compound & space group & case & functional & remark & result \\
\hline
HfTiTe4 & P2/m & sheet, 2 layers & TASK & - & electronic density of states near the Fermi level (within about 0.2 eV) 0.230 states/eV per atom \\
(110) NbAlC surface & P4/nmm, tetragonal & slab thickness = 11.1 Å & PBEsol & - & electronic density of states near the Fermi level (within about 0.2 eV) 0.498 states/eV per atom \\
PdNiCu2 & R-3m & (10-10) surface, 5.2 Å film & r2SCAN & - & electronic density of states near the Fermi level (within about 0.2 eV) 0.650 states/eV per atom; spin polarization ratio near the Fermi energy -36.23 %; maximum local spin moment 0.870 Bohr magnetons \\
NiAu$_{5}$In$_{4}$ & C2/m, monoclinic & - & PBEsol & - & electronic density of states near the Fermi level (within about 0.2 eV) 0.422 states/eV per atom \\
ZrAg2 & I4/mmm & (100) surface, 7.0 Å film & r2SCAN & - & electronic density of states near the Fermi level (within about 0.2 eV) 0.937 states/eV per atom \\
(101) Sc$_{5}$Ru$_{4}$Ga surface & P4/mmm, tetragonal & slab thickness = 9.4 Å & r2SCAN & - & electronic density of states near the Fermi level (within about 0.2 eV) 0.690 states/eV per atom \\
ZrS & P4/nmm & (100) surface, 8.9 Å film & HSE06 & - & electronic density of states near the Fermi level (within about 0.2 eV) 0.486 states/eV per atom \\
PtPd3Ni4 & I4/mmm & (100) surface, 3.8 Å film & optB86b-vdW+SOC & - & electronic density of states near the Fermi level (within about 0.2 eV) 1.805 states/eV per atom; maximum local spin moment 0.839 Bohr magnetons; largest orbital moment magnitude on any atom 0.097 Bohr magnetons \\
(110) Ba$_{4}$MgIn surface & P4/mmm, tetragonal & slab thickness = 9.0 Å & r2SCAN & doubtful & electronic density of states near the Fermi level (within about 0.2 eV) 1.101 states/eV per atom \\
BaSr & - & slab cut parallel to the (001) plane, about 10 Å thick, with europium in place of the outermost strontium & PBEsol & - & electronic density of states near the Fermi level (within about 0.2 eV) 1.571 states/eV per atom; spin polarization ratio near the Fermi energy 11.46 %; maximum local spin moment 7.131 Bohr magnetons \\
(110) Y$_{3}$ScIn$_{4}$ surface & P4/mmm, tetragonal & slab thickness = 12.9 Å & PBEsol & - & electronic density of states near the Fermi level (within about 0.2 eV) 0.786 states/eV per atom \\
BaIrNiZn & R3m & (11-20) surface, 6.4 Å film & BEEF-vdW & doubtful: the cells may differ in a second way, such as a distortion that only some of them made, so their differences needn't come from the stated change & electronic density of states near the Fermi level (within about 0.2 eV) 0.702 states/eV per atom \\
(110) VRu$_{2}$Zn surface & Fm$\bar{3}$m, cubic & slab thickness = 4.2 Å & HSE06 & - & electronic density of states near the Fermi level (within about 0.2 eV) 0.614 states/eV per atom \\
Pd4Au3Al & I4/mmm & - & PBEsol & - & electronic density of states near the Fermi level (within about 0.2 eV) 0.207 states/eV per atom; modulus of rigidity (Hill average) 49.89 GPa; Young's modulus (Voigt–Reuss–Hill average) 137.4 GPa; C$_{11}$ 238.3 GPa; C$_{12}$ 135.1 GPa; C$_{13}$ 178.1 GPa \\
ErPd2Sn & - & (110) thin film, thickness ≈ 9 Å, La substituted for the outermost Er & PBEsol & doubtful & electronic density of states near the Fermi level (within about 0.2 eV) 1.479 states/eV per atom; spin polarization ratio near the Fermi energy -57.66 % \\
(110) LaYAg$_{2}$ surface & Fm$\bar{3}$m, cubic & slab thickness = 10.4 Å & HSE06 & - & electronic density of states near the Fermi level (within about 0.2 eV) 0.821 states/eV per atom \\